Simulation summary

## m-hafnium oxide, substitutional F impurity at the O site adjacent to a substitutional Ti impurity at the Hf site, charge +1, on the O site with 3 Hf at 2.04 to 2.14 Å, atom: F with 1 Ti at 2.14 Å, 2 Hf at 2.18 to 2.27 Å and 6 O at 2.48 to 2.76 Å, part of the defect
r²SCAN results
ground-state partial charge on fluorine from Bader analysis: -0.78 e

## RuTi (Pm-3m), F trapped at a vacancy of Ti, F next to 1 Ru and 4 Ti, one Ru atom moved from its own site to a site of Ti
r²SCAN results
net Bader charge of fluorine: -0.83 e
F Bader volume: 9.2 Å3

## MgO (Fm-3m), Al on Mg's site next to F on O's site, charge 0, atom: F with 5 Mg at 1.81 to 2.36 Å, part of the defect
r²SCAN results
ground-state partial charge on fluorine from Bader analysis: -0.99 e

## bare NiSi(010), in the setting Pnma, whose b is the shortest axis, F atom (bonded to Ta; F-Ta 1.86 Å; one of 2 alike) of intact adsorbed TaF5, coverage 0.89 per nm²
r2SCAN on r2SCAN+rVV10 geometries results
remark: the thin slab distorts; the surface is metastable, as it has a lower form; partly dissociated, with a bond stretched by over 18%; at best metastable, as a reacted form is lower
initial-state Bader charge of F (no core hole): -0.60 e
q_Bader(F) with the core hole (hole charge included): 0.04 e
number of electrons gained by the adsorbate on core-hole formation from Bader analysis, which overestimates the charge transfer: 0.75
spread of initial-state F 1s binding-energy shifts over like sites (maximum minus minimum): 0.27 eV

## divanadium nitride (P-31m), interstitial F (F_i) diffusion, highest saddle point along the three-dimensional migration path, F adjacent to 5 V and 3 N
r²SCAN results
net Bader charge of fluorine: -0.79 e
F Bader volume: 7.5 Å3

## fluorinated wurtzite ZnO(10-10) slab, 11.9 F per nm², surface F atom (bonded to Zn; 2.4 Å below the adsorbate-free surface's top heavy atom) beside reacted SiCl4 (split into Cl3Si (on O) and Cl (on Zn)), adsorbed at a surface density of 0.75 × 10¹⁴ per cm²
r2SCAN on r2SCAN+rVV10 geometries results
remark: the surface is metastable, as it has a lower form; other products may be lower
initial-state Bader charge of F (no core hole): -0.81 e
q_Bader(F) with the core hole (hole charge included): -0.08 e

## Ru(0001), with a quarter layer of O in hcp hollows (2×2), F atom (bonded to C, and to Ru of the surface) of intact adsorbed CF2, coverage 0.99 per nm²
r2SCAN on r2SCAN+rVV10 geometries results
remark: at best metastable, as a reacted form is lower
initial-state Bader charge of F (no core hole): -0.64 e
q_Bader(F) with the core hole (hole charge included): 0.01 e
number of electrons gained by the adsorbate on core-hole formation from Bader analysis, which overestimates the charge transfer: 0.62

## monoclinic ZrO2(-111) hydroxylated to 4.5 bridged OH groups/nm², F atom (bonded to W, and to Zr of the surface; one of 3 alike) of intact adsorbed WF6, adsorbed at a surface density of 0.75 × 10¹⁴ per cm²
r2SCAN on r2SCAN+rVV10 geometries results
remark: a bond of the surface opens
initial-state Bader charge of F (no core hole): -0.71 e
q_Bader(F) with the core hole (hole charge included): -0.02 e
number of electrons gained by the adsorbate on core-hole formation from Bader analysis, which overestimates the charge transfer: 0.22
spread of initial-state F 1s binding-energy shifts over like sites (maximum minus minimum): 0.46 eV

## CoSi2 (Fm-3m), F trapped at a vacancy of Co, F next to 2 Si
r²SCAN results
net Bader charge of fluorine: -0.98 e
F Bader volume: 10.5 Å3

## AlN(0001) with 3/4 ML of F (1 ML = one per top-layer Al atom), surface F atom (bonded to Al; 0.1 Å below the adsorbate-free surface's top heavy atom; F-Al 1.67 Å; one of 3 alike) beside intact adsorbed SiMe3Cl, adsorbed at a surface density of 1.00 × 10¹⁴ per cm²
r2SCAN on r2SCAN+rVV10 geometries results
remark: the slab has an unscreened polarization field; at best metastable, as a reacted form is lower; a bond of the surface opens
initial-state Bader charge of F (no core hole): -0.85 e
q_Bader(F) with the core hole (hole charge included): -0.02 e
spread of initial-state F 1s binding-energy shifts over like sites (maximum minus minimum): 0.26 eV

## niobium diboride (P6/mmm), interstitial F (F_i) diffusion, rate-limiting transition state for 3D diffusion, F adjacent to 2 B
r²SCAN results
remark: the real crystal is probably full of vacancies, unlike this ideal one
net Bader charge of fluorine: -1.04 e
F Bader volume: 7.6 Å3

## clean c-TaN(100) with a distorted structure, F atom (bonded to Ta of the surface) of reacted CH3F (split into CH3 (on Ta) and F (on Ta)), adsorbed at a surface density of 0.65 × 10¹⁴ per cm²
r2SCAN on r2SCAN+rVV10 geometries results
remark: the thin slab distorts; the surface is metastable, as it has a lower form; other products may be lower
initial-state Bader charge of F (no core hole): -0.69 e
q_Bader(F) with the core hole (hole charge included): 0.00 e
number of electrons gained by the adsorbate on core-hole formation from Bader analysis, which overestimates the charge transfer: 0.35

## cubic yttrium oxide (Ia-3), substitutional Al impurity at the Y site adjacent to a substitutional F impurity at the O site, charge -1, on the Y site with 6 O at 2.25 to 2.33 Å, atom: F with 3 Y at 2.26 to 2.38 Å and 2 O at 2.82 to 2.83 Å, part of the defect
r²SCAN results
ground-state partial charge on fluorine from Bader analysis: -0.85 e

## adsorbate-free Co(0001), F atom (bonded to W) of intact adsorbed WF6, adsorbed at a surface density of 1.19 × 10¹⁴ per cm²
r2SCAN on r2SCAN+rVV10 geometries results
remark: partly dissociated, with a bond stretched by over 18%
initial-state Bader charge of F (no core hole): -0.57 e
q_Bader(F) with the core hole (hole charge included): 0.03 e
number of electrons gained by the adsorbate on core-hole formation from Bader analysis, which overestimates the charge transfer: 0.91

## GaN(10-10), with one F on each top Ga and one H on each top N, surface F atom (bonded to Ga, and to Mo of the adsorbate; level with the adsorbate-free surface's top heavy atom) beside reacted MoO2Cl2 (turned into Cl2FMoO2 (with F from the slab, on F and Ga)), adsorbed at a surface density of 1.01 × 10¹⁴ per cm²
r2SCAN on r2SCAN+rVV10 geometries results
remark: other products may be lower
initial-state Bader charge of F (no core hole): -0.76 e
q_Bader(F) with the core hole (hole charge included): -0.02 e

## amorphous SiO2 with surface densities of 2.1 OSi(CH3)3 and 2.1 OH per nm², F atom (bonded to Mo; one of 6 alike) of intact adsorbed MoF6, adsorbed at a surface density of 0.69 × 10¹⁴ per cm²
r2SCAN on r2SCAN+rVV10 geometries results
remark: one small patch, and a learned potential made the glass; the surface is metastable, as it has a lower form; at best metastable, as a reacted form is lower; less sure, as electrons probably drifted into a level that the hole pulls down
q_Bader(F) with the core hole (hole charge included): 0.05 e
number of electrons gained by the adsorbate on core-hole formation from Bader analysis, which overestimates the charge transfer: 0.17